Computed values

* A15 SnTa3: G0W0 from r2SCAN G0W0 electron lifetime at 2 eV 8.5 fs, inelastic mean free path (IMFP) of 2 eV electrons from G₀W₀ 5.3 nm, inelastic mean free path (IMFP) of 5 eV electrons from G₀W₀ 0.55 nm, G0W0 hole lifetime at 2 eV 4.2 fs, inelastic scattering length of holes at 2 eV in the G0W0 approximation 1.3 nm
* RuY5 (#12), start: r²SCAN: G0W0 from r2SCAN G0W0 electron lifetime at 2 eV 3.7 fs, inelastic mean free path (IMFP) of 2 eV electrons from G₀W₀ 0.7 nm, G0W0 hole lifetime at 2 eV 3.7 fs, inelastic scattering length of holes at 2 eV in the G0W0 approximation 0.6 nm, inelastic mean free path (IMFP) of 5 eV electrons from G₀W₀ 0.288 nm
* Rh2WZn (#123): G0W0 from r2SCAN G0W0 electron lifetime at 2 eV 8.88 fs, inelastic mean free path (IMFP) of 2 eV electrons from G₀W₀ 4.5 nm, inelastic mean free path (IMFP) of 5 eV electrons from G₀W₀ 1.7 nm, G0W0 hole lifetime at 2 eV 6.8 fs, inelastic scattering length of holes at 2 eV in the G0W0 approximation 1.9 nm
* Ir3Ni (#139): G0W0 from r2SCAN G0W0 electron lifetime at 2 eV 4.1 fs, inelastic mean free path (IMFP) of 2 eV electrons from G₀W₀ 3.3 nm, inelastic mean free path (IMFP) of 5 eV electrons from G₀W₀ 1.9 nm, G0W0 hole lifetime at 2 eV 2.8 fs, inelastic scattering length of holes at 2 eV in the G0W0 approximation 1.1 nm
* Te2Y3 (#166), start: r²SCAN: G0W0 from r2SCAN G0W0 electron lifetime at 2 eV 3.9 fs, inelastic mean free path (IMFP) of 2 eV electrons from G₀W₀ 1.23 nm, G0W0 hole lifetime at 2 eV 1.3 fs, inelastic scattering length of holes at 2 eV in the G0W0 approximation 0.3 nm, inelastic mean free path (IMFP) of 5 eV electrons from G₀W₀ 0.5 nm
* C3PbZr4 (#166): G0W0 from r2SCAN G0W0 electron lifetime at 2 eV 7.6 fs, inelastic mean free path (IMFP) of 2 eV electrons from G₀W₀ 3.1 nm, inelastic mean free path (IMFP) of 5 eV electrons from G₀W₀ 0.6 nm, G0W0 hole lifetime at 2 eV 17.0 fs, inelastic scattering length of holes at 2 eV in the G0W0 approximation 4.5 nm
* Ag3Y2 (#139): G0W0 from r2SCAN G0W0 electron lifetime at 2 eV 4.5 fs, inelastic mean free path (IMFP) of 2 eV electrons from G₀W₀ 1.4 nm, inelastic mean free path (IMFP) of 5 eV electrons from G₀W₀ 0.4 nm, G0W0 hole lifetime at 2 eV 3.9 fs, inelastic scattering length of holes at 2 eV in the G0W0 approximation 2.4 nm
* InSnTe2 (#166): G0W0 from r2SCAN G0W0 electron lifetime at 2 eV 12.9 fs, inelastic mean free path (IMFP) of 2 eV electrons from G₀W₀ 12.8 nm, inelastic mean free path (IMFP) of 5 eV electrons from G₀W₀ 2.3 nm, G0W0 hole lifetime at 2 eV 8.2 fs, inelastic scattering length of holes at 2 eV in the G0W0 approximation 6.0 nm
* HfN2Sc (#166): G0W0 from r2SCAN G0W0 electron lifetime at 2 eV 6.8 fs, inelastic mean free path (IMFP) of 2 eV electrons from G₀W₀ 5.8 nm, inelastic mean free path (IMFP) of 5 eV electrons from G₀W₀ 0.6 nm, G0W0 hole lifetime at 2 eV 5.5 fs, inelastic scattering length of holes at 2 eV in the G0W0 approximation 4.3 nm
* Pt2S3 (#166): G0W0 from r2SCAN G0W0 electron lifetime at 2 eV 9.3 fs, inelastic mean free path (IMFP) of 2 eV electrons from G₀W₀ 2.2 nm, inelastic mean free path (IMFP) of 5 eV electrons from G₀W₀ 1.0 nm, G0W0 hole lifetime at 2 eV 10.5 fs, inelastic scattering length of holes at 2 eV in the G0W0 approximation 3.4 nm
* B2 LiMg (#221): G0W0 from r2SCAN G0W0 electron lifetime at 2 eV 6.2 fs, inelastic mean free path (IMFP) of 2 eV electrons from G₀W₀ 5.4 nm, inelastic mean free path (IMFP) of 5 eV electrons from G₀W₀ 1.7 nm, G0W0 hole lifetime at 2 eV 3.2 fs, inelastic scattering length of holes at 2 eV in the G0W0 approximation 2.7 nm
* L12 YAl3 (Pm-3m): G0W0 from r2SCAN G0W0 electron lifetime at 2 eV 12.8 fs, inelastic mean free path (IMFP) of 2 eV electrons from G₀W₀ 9.9 nm, inelastic mean free path (IMFP) of 5 eV electrons from G₀W₀ 2.0 nm, G0W0 hole lifetime at 2 eV 11.8 fs, inelastic scattering length of holes at 2 eV in the G0W0 approximation 7.7 nm
* C2HfTa (#166): G0W0 from r2SCAN G0W0 electron lifetime at 2 eV 10.8 fs, inelastic mean free path (IMFP) of 2 eV electrons from G₀W₀ 7.6 nm, inelastic mean free path (IMFP) of 5 eV electrons from G₀W₀ 1.81 nm, G0W0 hole lifetime at 2 eV 18.6 fs, inelastic scattering length of holes at 2 eV in the G0W0 approximation 11.8 nm
* Bi2SnSr2 (#71): G0W0 from r2SCAN G0W0 electron lifetime at 2 eV 9.0 fs, inelastic mean free path (IMFP) of 2 eV electrons from G₀W₀ 4.7 nm, inelastic mean free path (IMFP) of 5 eV electrons from G₀W₀ 1.09 nm, G0W0 hole lifetime at 2 eV 3.9 fs, inelastic scattering length of holes at 2 eV in the G0W0 approximation 2.0 nm
* In3NbTi4 (#123), start: r²SCAN: G0W0 from r2SCAN G0W0 electron lifetime at 2 eV 3.05 fs, inelastic mean free path (IMFP) of 2 eV electrons from G₀W₀ 0.7 nm, G0W0 hole lifetime at 2 eV 4.0 fs, inelastic scattering length of holes at 2 eV in the G0W0 approximation 1.3 nm, inelastic mean free path (IMFP) of 5 eV electrons from G₀W₀ 0.4 nm
* D022 Al3Ti: G0W0 from r2SCAN G0W0 electron lifetime at 2 eV 7.1 fs, inelastic mean free path (IMFP) of 2 eV electrons from G₀W₀ 2.1 nm, inelastic mean free path (IMFP) of 5 eV electrons from G₀W₀ 1.2 nm, G0W0 hole lifetime at 2 eV 5.3 fs, inelastic scattering length of holes at 2 eV in the G0W0 approximation 4.2 nm
* BMoTc (#63): G0W0 from r2SCAN G0W0 electron lifetime at 2 eV 4.9 fs, inelastic mean free path (IMFP) of 2 eV electrons from G₀W₀ 1.77 nm, inelastic mean free path (IMFP) of 5 eV electrons from G₀W₀ 1.0 nm, G0W0 hole lifetime at 2 eV 7.9 fs, inelastic scattering length of holes at 2 eV in the G0W0 approximation 3.8 nm
* CInY3 (#221): G0W0 from r2SCAN G0W0 electron lifetime at 2 eV 8.4 fs, inelastic mean free path (IMFP) of 2 eV electrons from G₀W₀ 1.9 nm, inelastic mean free path (IMFP) of 5 eV electrons from G₀W₀ 0.6 nm, G0W0 hole lifetime at 2 eV 4.4 fs, inelastic scattering length of holes at 2 eV in the G0W0 approximation 2.5 nm
* CrGa2Te4 (#164), start: r²SCAN: G0W0 from r2SCAN G0W0 electron lifetime at 2 eV 3.3 fs, inelastic mean free path (IMFP) of 2 eV electrons from G₀W₀ 1.1 nm, G0W0 hole lifetime at 2 eV 2.8 fs, inelastic scattering length of holes at 2 eV in the G0W0 approximation 0.6 nm, inelastic mean free path (IMFP) of 5 eV electrons from G₀W₀ 0.8 nm, majority-to-minority spin ratio of the inelastic mean free path of 2 eV electrons in the G₀W₀ approximation 2.18
* Al3AuTa2 (#194): G0W0 from r2SCAN G0W0 electron lifetime at 2 eV 10.0 fs, inelastic mean free path (IMFP) of 2 eV electrons from G₀W₀ 4.0 nm, inelastic mean free path (IMFP) of 5 eV electrons from G₀W₀ 1.1 nm, G0W0 hole lifetime at 2 eV 7.1 fs, inelastic scattering length of holes at 2 eV in the G0W0 approximation 2.41 nm
* CNY4 (#74): G0W0 from r2SCAN G0W0 electron lifetime at 2 eV 2.2 fs, inelastic mean free path (IMFP) of 2 eV electrons from G₀W₀ 0.7 nm, inelastic mean free path (IMFP) of 5 eV electrons from G₀W₀ 0.3 nm, G0W0 hole lifetime at 2 eV 4.5 fs, inelastic scattering length of holes at 2 eV in the G0W0 approximation 0.7 nm
* Al4RhSr (#51): G0W0 from r2SCAN G0W0 electron lifetime at 2 eV 13.63 fs, inelastic mean free path (IMFP) of 2 eV electrons from G₀W₀ 6.0 nm, inelastic mean free path (IMFP) of 5 eV electrons from G₀W₀ 1.1 nm, G0W0 hole lifetime at 2 eV 6.1 fs, inelastic scattering length of holes at 2 eV in the G0W0 approximation 2.0 nm
* MoNb3 (#221): G0W0 from r2SCAN G0W0 electron lifetime at 2 eV 4.3 fs, inelastic mean free path (IMFP) of 2 eV electrons from G₀W₀ 2.6 nm, inelastic mean free path (IMFP) of 5 eV electrons from G₀W₀ 0.6 nm, G0W0 hole lifetime at 2 eV 3.5 fs, inelastic scattering length of holes at 2 eV in the G0W0 approximation 1.6 nm
* GaGe2Na6 (#166): G0W0 from r2SCAN G0W0 electron lifetime at 2 eV 3.5 fs, inelastic mean free path (IMFP) of 2 eV electrons from G₀W₀ 1.7 nm, inelastic mean free path (IMFP) of 5 eV electrons from G₀W₀ 0.8 nm, G0W0 hole lifetime at 2 eV 2.8 fs, inelastic scattering length of holes at 2 eV in the G0W0 approximation 1.0 nm